Computed values

optB86b-vdW predicts that Na2Hg2Te3 [R-3m] has a net moment of 0.0 μB per atom. r2SCAN+rVV10 gives VSnO3F [C2/m] a computed band gap of 1.3 eV.